Computed values

Task: estimate the HSE result for Ba3Sr2CdO6 (C2).
Answer: volume 18.6 Å³ per atom

Task: estimate the r²SCAN result for Zn₂Pb₄Se₃Te₃ (C2/m) (at 4.5 GPa).
Answer: lattice constant a 18.28 Å, lattice constant b 4.162 Å, lattice constant c 8.514 Å, density 8.284 g/cm³, mean distance to the nearest neighbour 2.847 Å and shortest distance from Pb to its first shell of neighbours 2.933 Å

Q: What does rev-vdW-DF2 give for osmium tetrachloride (Cmmm) (under biaxial strain of -1% in the (001) plane)?
A: The largest spin moment on one atom is 1.269 μB, the energy relative to the unstrained cell is 1.025 meV/atom and the mean in-plane stress, positive in tension is -0.409 GPa.

Q: What does GGA-PBEsol give for Rh₃Ca₂P (R3̄m)?
A: The formation energy is -0.73 eV per atom.